DFT results

1. SiSe2 (Ibam), at 4 GPa: DSH theoretical band gap Eg 2.5 eV [lab value: SiSe2 (phase not stated) at ambient pressure: band gap = 2.4 eV]
2. trigonal Cd2Mg3Se6Zn (P3m1, no. 156): MACE-MPA-0+D3(BJ) (machine-learned potential) formation energy -0.9 eV/atom
3. tetragonal ordered Mg1.5Zn0.5SnO3 (P4mm, no. 99), under 1.5 GPa: HSE06+D3 lattice parameter a 3.871 angstrom, unit-cell parameter c 12.22 angstrom, volumetric mass density 4.277 g/cm^3, avg. NN distance rNN 2.015 angstrom, min. O–1NN distance 1.936 angstrom, maximum distance from O to its first-shell neighbors 2.204 angstrom
4. Rh2CoAl2 (I4/mmm): TASK DOS near EF (about ±0.2 eV) 0.952 states/eV per atom, spin polarization near EF -72.83 %, largest single-site spin moment (m_max) 2.247 Bohr magnetons